DFT results

* Ge9Si (space group I-4m2), +2.4% shear strain between [001] and [100]: GFN1-xTB (tight binding) wavenumber of the lowest-lying optical phonon at the Brillouin zone centre (negative if imaginary) 49.98 1/cm
* ordered MoS0.5Se1.5, 2D sheet, uniaxial strain of +2% in the sheet plane, transverse to the shortest primitive vector, no Poisson relaxation: PBE+rVV10L (remark: doubtful) VBM depth below vacuum 5.36 eV
* TiWC (space group P3m1): RPBE (remark: doubtful: it includes the strain energy of another functional's geometry) E_f -0.47 eV/atom
* Ti2VMoSi8 (space group C222), shear strain of +4.5% between the [100] and [001] directions: PBE average nearest-neighbor distance 2.508 Å, minimum first-shell distance around V 2.527 Å, maximum first-shell bond length around vanadium 2.755 Å
* Hf4S4SeTe3 (space group R3m): PET-MAD-S 1.6 (machine-learned potential) C44 20.77 GPa, Poisson's ratio νH in the Hill approximation 0.247, polycrystalline longitudinal elastic wave velocity vl 3.290 km s⁻¹, vt (polycrystal) 1.906 km s⁻¹, Debye temperature ΘD from the average sound velocity 209.8 K
* PbGeNAs (space group P3m1): PET-OMat-S (machine-learned potential) wavenumber of the lowest-lying optical phonon at the Brillouin zone centre (negative if imaginary) 22.42 1/cm
* ordered Mg0.5Cd0.5Se (space group P3m1), lattice parameters set to MgZnSe2 values: revPBE calculated electronic band gap 1.66 eV
* PdAu2Ag2Sb (space group P-4m2), shear strain of +4.5% between the [110] and [001] directions: PBE calculated electronic band gap 0.00 eV